Crystal & Symmetry & Case & Method & Surface energy γ [J/m²] \\
\hline
RhSn2 (110) & I4/mcm, No. 140 & - & r²SCAN & 0.82 \\
monoclinic double perovskite NbO6SmSr2 (11-3) & - & - & r²SCAN & 1.10 \\
Pb4PdPt3 (11-20) & P-3m1, No. 164 & - & r²SCAN & 0.81 \\
BBeTi (11-28) & P6_3/mmc, No. 194 & - & r²SCAN & 3.16 \\
Ba4Cu3F4NaS4 (112) & P-42m, No. 111 & - & r²SCAN & 0.42 \\
MnPd15S16 (10-1) & C2/m, No. 12 & - & r²SCAN & 0.96 \\
MgNbO3 (112) & P-1, No. 2 & - & r²SCAN & 1.28 \\
hexagonal Ga2S3 (10-10) & P6_1, No. 169 & same orientation, cut at a different position & r²SCAN & 0.50 \\
Hf9SeW4 (10-10) & P6_3/mmc, No. 194 & - & r²SCAN & 1.76 \\
AlRu2Si (102) & P4/mmm, No. 123 & - & r²SCAN & 2.27 \\
Cs2F5OSb (010) & Cm, No. 8 & - & r²SCAN+rVV10 & 0.40 \\
Hf2Hg2N (0001) & P-3m1, No. 164 & - & r²SCAN & 0.98 \\
KNaS3Sn (101) & Pnma, No. 62 & - & r²SCAN & 0.32 \\
ThCN & C2/m & (001) surface & r²SCAN & 1.44 \\
Be6Cd27Ga2S35 (110) & P1, No. 1 & - & r²SCAN & 0.56 \\
NbTc4Ti3 (104) & I4/mmm, No. 139 & - & r²SCAN & 2.92 \\